Calculated properties

Calculations on an Al atom (in CH3Al; bonded to C, and to 3 Si of the surface) of reacted AlHMe2 (split into CH4Al (on Si) and CH3 (on Si)) on bare Si(100) p(2×2) surface with tilted dimers (coverage 0.85 per nm²) with r2SCAN+rVV10 (remark: other products may be lower) yield a d(Al–C) of 1.94 Å, a minimum adsorbate–substrate bond length d(Al–Si) of 2.59 Å, an Al-Si bond length to surface (max) of 2.69 Å and a height z (z = 0 at the top heavy atom of the adsorbate-free surface) of 1.4 Å. With r2SCAN+rVV10, we obtain for an Al atom (bonded to C and 2 Cl, and to O of the surface) of intact adsorbed AlMeCl2 on hydroxylated α-Al2O3(0001) surface with 15.3 bridging OH groups per nm² (coverage 0.73 per nm²) a d(Al–C) of 1.95 Å, a minimum Al–Cl bond length of 2.17 Å, a longest Al–Cl bond of 2.19 Å, a r(Al_ads–O_surf) of 1.85 Å and a height z (z = 0 at the top heavy atom of the adsorbate-free surface) of 2.1 Å.